Calculations on GeSi<sub>4</sub>C<sub>5</sub> (space group #82) with WC (remark: doubtful: it includes the strain energy of another functional's geometry) yield an E<sub>form</sub> of -0.12 eV/atom.
With PBEsol, we obtain for Hf<sub>3</sub>VPt<sub>4</sub> (space group #107) a volume of 17.1 Å3/atom.